crystal & symmetry & theory & result \\
\hline
C$_6$H$_2$CdN$_2$O$_4$ & P2$_1$/c & r2SCAN + spin-orbit coupling & valence spin splitting 0.00 meV; valence spin splitting coefficient α 0.00 eV Å; conduction spin splitting 0.00 meV; conduction spin splitting coefficient α 0.00 eV Å \\
K$_2$(NH$_3$)H$_2$ & Cm & r2SCAN + spin-orbit coupling & valence spin splitting 0.00 meV; conduction spin splitting 0.00 meV \\
CsTaTeO$_6$ & P312 & r2SCAN + spin-orbit coupling & valence spin splitting 16 meV; valence spin splitting coefficient α 0.15 eV Å; conduction spin splitting 0.00 meV; conduction spin splitting coefficient α 0.06 eV Å \\
Ba$_2$CaSnS$_4$ & P2/m & r2SCAN + spin-orbit coupling & valence spin splitting 0.00 meV; valence spin splitting coefficient α 0.00 eV Å; conduction spin splitting 0.00 meV; conduction spin splitting coefficient α 0.00 eV Å \\